compound & space group & system & method & remark & result \\
\hline
gaseous Ru(vtms)(CO)4 & - & name: tetracarbonyl(vinyltrimethylsilane)ruthenium & B2GP-PLYP-D3(BJ)//ωB97X-D3(BJ) & not checked against measurements & vertical IE 8.31 eV; AIE 7.52 eV; adiabatic electron affinity Eea 0.78 eV; vertical detachment energy of the anion 1.91 eV \\
trigonal Al3Ni2 & P-3m1, No. 164 & N at a vacancy trap on the Al sublattice, Al vacancy plus N, lowest of the inequivalent sites, 4 Al in the first shell, one Ni atom hopped from its own site onto an Al site, vacancy formation energy included, N relative to N2 gas, removed Al relative to pure Al & r²SCAN & not checked against measurements & E_sol (no ZPE) 2.98 eV; solution energy E_sol including zero-point energy 3.00 eV \\
Rh(111)/double-layer graphene coincidence interface containing Co & - & 1 solute per 0.81 nm², 13:16 surface-cell coincidence, twist 13.9°, graphene strain -1.6% and -1.6% & RPBE+D4 & the same calculation in r2SCAN missed its lab check; an idealized interface, with no sites tried inside the graphene; its dispersion energy is unsure; its electronic state is unsure & Rice-Wang strengthening potency per solute atom for solute remaining on graphene after fracture (negative for an embrittler) 4.59 eV \\
a shorted capacitor of polar (Pca21) HfO2 (001) between Ti-ended TiN(111) electrodes & - & 8 cation planes thick, rock-salt TiN strained to fit the film, abrupt single-domain model, polarization counted from cubic fluorite, with 1 O removed for each outermost cation at its top interface, polarized away from the top interface & r2SCAN+rVV10 & not checked against measurements & film-center-to-bulk ratio of out-of-plane polarization 97 % \\